Simulation summary

VSnSe4 (P2/m) by r2SCAN+rVV10 -> net spin moment 0.18 μB per atom
MoMn (Cmmm), (010) surface plane, 10.6 Å thick layer by DFT-PBE (remark: doubtful) -> net spin moment 0.70 μB per atom